According to DFT (r2SCAN), a (031)-oriented surface of CoNi2Si6 [Immm] (nonmagnetic calculation) has an electron work function of 4.98 eV.
At the r2SCAN+rVV10 level, Hf3Sn5S12 [Pm] shows an incompressibility of 32 GPa.
According to G0W0@r2SCAN (with r2SCAN's spin-orbit coupling added), NH4AlGeO4 [I-4] has a calculated spin-orbit-corrected G0W0 minimum direct gap of 7.56 eV and a smallest vertical gap minus band gap by single-shot GW including spin-orbit effects of 0.00 eV.
According to DFT (r2SCAN), Mn2Fe3Co3 [Pmmm] has an enthalpy of formation of -0.10 eV atom⁻¹.
At the r2SCAN, from the Fermi surface level, LuTe2 [P-3m1] shows a mean plasma energy ħω_p from r²SCAN of 4.04 eV.
At the hybrid DFT (HSE06) level, SnGeTeSe [R3m] shows a calculated Eg^dir of 0.62 eV.
According to r2SCAN+rVV10, In7Ge2P7 [R3m] has an incompressibility of 69 GPa.
According to DFT (PBEsol), Au10Ga2Al33N35 [P3m1] (wavelength: 555, thickness: 200) has a lowest plasma energy ħω_p over all polarisations of 0.00 eV, an Ep,mid/Ep,max of the three principal plasma energies of 1, a reflectivity at 555 nm of 12 %, a −ε1/ε2 at 555 nm of 0.00, a color coordinate L* of 42 and a redness (a*) of -2.